Computed values

Crystal  Space group  System  Method  Specific surface energy [J/m2]
Sr₂AlMoO₆(101) slab  I4/mmm  terminated by a half-occupied layer of Al over SrO₃  r2SCAN+U  1.60
MnNb3O6  C2/m  (11-1) surface, ending in 2 O over O  r²SCAN  0.82
YFeRh₄Ga₂(001) slab  P4/mmm  terminated by a half-occupied layer of YGa over 2 Rh  r²SCAN  1.87
PtAuIn2  P-3m1  (0001) surface, ending in half a plane of Au over In  r²SCAN  1.19
SrLaPt₂(100) slab  Amm2  terminated by a half-occupied layer of SrPt over LaPt  r²SCAN  0.96
Y₂Cr₂C₃(001) slab  C2/m  terminated by Y over C  r²SCAN  1.51
NaTl-type NaIn(100) slab  -  terminated by NaIn over NaIn  r²SCAN  0.53
Pd₂Sb(100) slab  Cmc2₁  terminated by Pd₂Sb over Pd₂Sb  r²SCAN  0.97
ErNiSi₃(010) slab  Cmmm  terminated by 2 Si over Ni  r²SCAN  2.15
CdZnSe₂(112̄0) slab  R3m  terminated by CdZnSe₂ over CdZnSe₂  r2SCAN+rVV10  0.45
bcc Ca(100) slab  -  terminated by Ca over Ca  r²SCAN  0.50
Ti3Bi2  R-3m  (10-11) surface, ending in Bi over Ti  r²SCAN  0.91
Mg4P6N12Se  I-43m  (110) surface, ending in half a plane of P over 2 N  r²SCAN  2.52
beta1-Cu3Al  Fm-3m  (100) surface, ending in half a plane of Cu over CuAl  r²SCAN  1.85
La₄N₂Se₃(110) slab  C2/c  terminated by Se over La  r2SCAN+rVV10  0.97
wurtzite GaSb(112̄0) slab  P6₃mc  terminated by GaSb over GaSb  r2SCAN+rVV10  0.61